Simulation summary

At the DFT-r2SCAN level, Y4Ni2InGe4 [C2/m] shows a color coordinate L* of 76, a redness (a*) of 0.00, a colour coordinate b* of 4 and a CIELAB chroma C* of 4.